Computed values

formula; symmetry; case; theory; remark; result
TiC; Fm-3m; H trapped at a vacancy of C, H next to 6 Ti, including the vacancy's formation, H taken from H2 gas, removed C referred to the pure element; RPBE on rescaled r²SCAN geometries; not checked against measurements; "dissolution energy neglecting zero-point vibrations -0.20 eV; impurity solution energy after r2SCAN zero-point correction -0.18 eV"
dititanium nitride (Ti2N); #136; Al_Ti center, rich limits set by the pure elements or spontaneous vacancies, ignoring other compounds; PBEsol on r²SCAN geometries; not checked against measurements; "solution energy of Al under Ti-rich conditions, relative to bulk Al 1.89 eV; solution energy of Al under N-rich conditions, relative to bulk Al -0.32 eV"
rhodium metal (Rh); #225; Mo_Rh center; PBEsol on r²SCAN geometries; not checked against measurements; solution energy of Mo relative to bulk Mo -0.98 eV
divanadium nitride (V2N); #162; Co_N center, the lowest of the inequivalent sites; PBEsol on r²SCAN geometries; not checked against measurements; dissolution energy of Co with bulk Co and N2 as reference states 5.59 eV